Simulation summary

| compound | space group | theory | lowest zone-center optical phonon frequency (negative if imaginary) [cm⁻¹] |
|---|---|---|---|
| TiSn2S6 | C2/m | PET-MAD-S 1.6+D3(BJ) (machine-learned potential) | 14.80 |
| InGa2Al2As5 | R3m | PET-OMAD-S (machine-learned potential) | 35.98 |